{"formula": "MgFeGe2O6", "sg": "C2/c", "xc": "r²SCAN+U", "calculated minimum direct band gap [eV]": 1.30}